| Formula | Space group | System | Method | Remark | Result |
|---|---|---|---|---|---|
| bilayer of a-Al2O3 on top of a-In3GaZn2O8 | - | O vacancy with added N (charge +1; 7.0 Å into the amorphous In3GaZn2O8 from the interface; nearest its centre are N at 0.0 Å, O at 1.5 Å and In at 2.2 Å) in a stack | PBEsol on HSE06 geometries | atoms' shifts narrowly missed their lab check; one small model of the interface; includes a wider rearrangement of the stack | defect-induced ΔE_B(O 1s) (initial state, one atom 3.4 Å from the defect center, 3rd highest of 3 distinct values there) 0.12 eV; initial-state O 1s core-level shift (CLS) in binding energy due to the defect for a single atom at 3.4 Å from its centre (2nd highest in value of 3 inequivalent sites there) 0.32 eV; initial-state O 1s core-level shift (CLS) in binding energy due to the defect for a single atom at 3.4 Å from its centre (highest in value of 3 inequivalent sites there) 0.44 eV |
| O vacancy with 2 N in place of 2 O beside it near the interface of amorphous Al2O3 on amorphous InGaZnO4 | - | 2.0 angstroms inside the Al2O3 (amorphous) from interface 1 | TASK | one site in one model; includes a wider rearrangement of the stack; the same calculation in HSE06 missed its lab check | E(+1/0) − E_V, with E_V of amorphous InGaZnO4 2.17 eV |
| reaction Ni(CH2CHCH2)(Cp)* → Ni(CH2CHCH)(Cp)* + H* on Ni/Si-terminated NiSi(111) precovered with 1.7 CH2CHCH2 per nm² | - | lateral cell area: 1.16 nm² | RPBE//rev-vdW-DF2 | the clean surface was searched harder than the layer; it binds differently on the clean surface | transition-state energy relative to that on the clean surface, both referenced to the gas phase 0.07 eV |
| hexagonal TaSi2 | P6222 | unsupported (10-10) film with a thickness of 0.37 nm, made, atomic layers: 5, termination: Si on both faces, as-cut spacing to next Si layer: 0.66 Å | r2SCAN meta-GGA | - | Fermi-level DOS per atom 0.449 states/(eV atom) |